Compound & Theory & Remark & Electron barrier [eV] & Hole barrier [eV] \\
\hline
Pm-3n V3Sn(110) on F-43m BAs(110) & r²SCAN+rVV10 with HSE06 band edges & this method failed a lab check: a barrier's change between two metals on one substrate & 1.47 & 0.281 \\
ML MoTe$_2$ in contact with Ir(100) & r²SCAN+rVV10 with HSE06 band edges & this method failed a lab check: a barrier's change between two contacts, against spectra & 0.785 & 0.591 \\
LaS(100)/MgO(100) interface & r²SCAN+rVV10 with HSE06 band edges & this method failed a lab check: a barrier's change between two metals on one substrate & 1.92 & 4.78 \\
P-3m1 Ag2F(10-10) on I-4 ZnGa2Te4(100) & r²SCAN+rVV10 with HSE06 band edges & this method failed a lab check: a barrier's change between two metals on one substrate & 1.29 & 0.254 \\
monolayer HfSe2 on Hf(10-10) & r²SCAN+rVV10 with HSE06 band edges & this method failed a lab check: a barrier's change between two contacts, against spectra & 0.190 & 0.946 \\
Ti$_2$O(0001)/SiO$_2$(101) [P4$_1$2$_1$2] interface & r²SCAN+rVV10 with HSE06 band edges & this method failed a lab check: a barrier's change between two metals on one substrate & 2.05 & 5.50 \\
ML SnSe in contact with Cu(110) & r²SCAN+rVV10 with HSE06 band edges & the sheet didn't stay whole; this method failed a lab check: a barrier's change between two contacts, against spectra & 0.523 & 1.02 \\
ML WSe$_2$ in contact with Y(10-10) & r²SCAN+rVV10 with HSE06 band edges & the sheet didn't stay whole; this method failed a lab check: a barrier's change between two contacts, against spectra & 0.949 & 0.800 \\